Computed values

1. VW (P-3m1), (3+3) SL: GGA-PBEsol resistivity at 300 K 8 μΩ cm
2. SnGeSSe<sub>3</sub> (P3m1): rVV10 elastic constant C44 7.84 GPa, Poisson's ratio (Hill average) 0.311
3. Mg<sub>2</sub>CdSnS<sub>4</sub> (R3m): HSE formation energy -1.0 eV/atom
4. ScPO<sub>4</sub> (scandium phosphate) (P2<sub>1</sub>/c): GGA-PBEsol (remark: without LO-TO splitting) highest zone-center phonon 868 cm-1
5. ScHfTi<sub>2</sub>C<sub>4</sub> (P2/m): GGA-PBEsol elastic Debye temperature 704.4 K
6. HfNiSi<sub>4</sub> (R-3m): HSE (remark: doubtful: the average over energy may be far from the value at the Fermi level itself, and can even change the other way) density of states within about 0.2 eV of the Fermi level 0.257 states/eV per atom
7. ordered Sc<sub>0.4</sub>Al<sub>0.6</sub>N (Imm2): r²SCAN formation energy -1.6 eV/atom
8. CuY<sub>3</sub>N<sub>2</sub>S<sub>2</sub> (P-4m2): HSE calculated band gap 1.7 eV
9. BaBe<sub>2</sub>P<sub>2</sub> (P-3m1): PET-OMat-S (machine-learned potential) elastic constant C44 42.81 GPa, Poisson's ratio (Hill average) 0.217, longitudinal speed of sound in a polycrystal 5.720 km/s, transverse speed of sound in a polycrystal 3.437 km/s, elastic Debye temperature 424.0 K
10. SrHfNb<sub>2</sub>O<sub>8</sub> (P-3m1): TM volume 17 Å³/atom
11. SiSeS (P2/m): r²SCAN+D4 energy of mixing from SiS2 and SiSe2 in the P-3m1 structure 16.45 meV/atom
12. B<sub>4</sub>PAsSb<sub>2</sub> (Pmm2): DFT-LDA volume 15 Å³/atom
13. KNaAg<sub>2</sub>C<sub>4</sub>N<sub>4</sub> (P2/m): GAM volume 22 Å³/atom
14. MoSiB<sub>4</sub> (Immm): HSE calculated band gap 0.0 eV
15. B<sub>6</sub>AsP<sub>3</sub>Sb<sub>2</sub> (P1): GGA-PBEsol volume 14 Å³/atom
16. In2GaTe2Se (P-3m1), -1.5% biaxial strain in the (11-20) plane: GGA-PBEsol volume 26 Å³/atom